Computed values

[DFT-r2SCAN] ordered Zr₀.₂Ti₀.₈N (R3̄m, #166): near-Fermi-level density of states (DOS, window half-width ≈ 0.4 eV) = 0.390 states/eV per atom
[DFT (LDA)] FeNi(100) (Pmmn, #59), 7.5 Å thick film: E_surf = 3.34 J m⁻²